1. hexagonal Au3SrZn2 [No. 191]: hybrid DFT (HSE06) (remark: doubtful: it includes the strain energy of another functional's geometry) energy of formation -0.5 eV/atom
2. Pb5SnTe6 [C2/m], +0.75% biaxial strain in the (100) plane: DFT (PBEsol) (remark: without LO-TO splitting) top optical phonon 106 cm-1
3. orthorhombic CGe3Si3Sn [No. 25]: DFT (LDA) energy of formation 0.2 eV/atom
4. NaLiH6PtO6 [P3]: optB86b-vdW mean electron mass 1.32 m_e